Simulation summary

We ran PBE+D3(BJ) on Cs2ClBr [P4/mmm] (+1.2% biaxial strain in the (001) plane) (remark: without LO-TO splitting) and found that its highest zone-center phonon frequency is 118 cm⁻¹.
We ran CHGNet 0.3.0 (machine-learned potential) on the barium iron nickel oxide Ba4FeNiO8 [Pc, monoclinic] (remark: without LO-TO splitting) and found that its highest zone-center phonon frequency is 582 cm⁻¹.
We ran LDA on the manganese rhodium nitride Mn3RhN [Pm-3m, cubic] (remark: without LO-TO splitting) and found that its highest zone-center phonon frequency is 620 cm⁻¹.
When ordered Ga0.5Al0.5N [P3m1, trigonal] (under biaxial strain of +1% in the (0001) plane, other dimensions fixed) is calculated with GGA-PBEsol (remark: without LO-TO splitting), the highest zone-center phonon frequency is 686 cm⁻¹.
We ran GGA-PBE on silver monoxide [P42/mmc, tetragonal] (remark: without LO-TO splitting) and found that its highest zone-center phonon frequency is 445 cm⁻¹.
When Ga3AsP2O12 [C2, monoclinic] ((100) in-plane biaxial strain of +1.6%) is calculated with GGA-PBEsol (remark: without LO-TO splitting), the highest zone-center phonon frequency is 1155 cm⁻¹.
We ran MACE-MPA-0 (machine-learned potential) on ordered Al0.5In0.5As0.5Sb0.5 [Pmm2, orthorhombic] (with the lattice vectors of AlInPSb) (remark: without LO-TO splitting) and found that its highest zone-center phonon frequency is 336 cm⁻¹.
We ran PET-OMat-S (machine-learned potential) on Be2PdZnAl2 [Pm] (remark: without LO-TO splitting) and found that its highest zone-center phonon frequency is 569 cm⁻¹.
We ran PET-OMat-S (machine-learned potential) on the Pt-Cu-Al compound PtCuAl2 [P4mm, tetragonal] (remark: without LO-TO splitting) and found that its highest zone-center phonon frequency is 311 cm⁻¹.
We ran MACE-MPA-0 (machine-learned potential) on the lutetium scandium nitride LuSc2N3 [Immm, orthorhombic] (+2.4% [001] uniaxial strain, lateral dimensions fixed) (remark: without LO-TO splitting) and found that its highest zone-center phonon frequency is 527 cm⁻¹.
We ran SevenNet-0 (machine-learned potential) on the barium titanium niobium oxide Ba2TiNbO6 [P-3m1, trigonal] (remark: without LO-TO splitting) and found that its highest zone-center phonon frequency is 599 cm⁻¹.
We ran MACE-MPA-0 (machine-learned potential) on the tantalum molybdenum oxide TaMoO4 [P21/c, monoclinic] (remark: doubtful: it relaxed to a cell whose proportions differ from the given one's by over 8%; without LO-TO splitting) and found that its highest zone-center phonon frequency is 813 cm⁻¹.